First-principles data

VPd3 (Pm-3m) (+4.5% uniaxial strain along [001], other dimensions held) was studied in DFT-PBEsol, where its DOS within ~0.2 eV of EF equals 1.217 states/eV per atom, its spin polarisation of the electronic states near the Fermi level equals 87.01 %, its highest spin magnetic moment among all atomic sites equals 1.367 μ_B, its E_strain equals 24.38 meV atom⁻¹ and its stress along the uniaxial loading direction (positive for tension) equals 11.74 GPa.
Within DFT-HSE06, LiPtPd₂ (P4/mmm) is found to have an average volume per atom of 14.3 Å3/atom.